At the LAK on r²SCAN geometries level, a Zn atom (bonded to 3 O at 1.85 to 2.01 Å) in a-InGaZnO4 cooled at a rate of 270 × 10¹² K/s (non-defective cell, melt-quench realization 1) (remark: such values missed their lab check; a learned potential made the glass) shows a ⁶⁷Zn C_Q of 51.0 MHz.
At the scalar-relativistic CCSD(T) level, a single gas-phase pair of neutral Mo and Ir atoms (lowest state found, E(AB) − E(A) − E(B)) (remark: not checked against measurements) shows an interaction potential at an internuclear distance of 0.9 Å of 391.8 eV and an interaction potential at an internuclear distance of 1 Å of 234.2 eV.